First-principles data

crystal, case, method, remark, Ti 2p3/2 core-level binding energy relative to EF (calibrated against one experimental peak) [eV]
TiN(100) (clean surface), "surface Ti atom (bonded to 5 N, and to N of the adsorbate; 0.1 Å below the adsorbate-free surface's top heavy atom; one of 2 alike) beside intact adsorbed SiMe2(NMe2)2, surface concentration Γ = 0.86 nm⁻²", r2SCAN ΔSCF on r2SCAN+rVV10 geometries, "its lab check passed, but had no case like this; its calibration, in a metal, may not carry over; the hole is probably overscreened in this small cell", 454.88
"TiSi2(001) (Strukturbericht C54, clean surface)", surface Ti atom (bonded to 10 Si; 2.1 Å below the surface's top heavy atom; one of 4 alike), r2SCAN ΔSCF on r2SCAN+rVV10 geometries, "its lab check passed, but had no case like this; the thin slab distorts; the surface is metastable, as it has a lower form; its calibration, in a metal, may not carry over", 453.68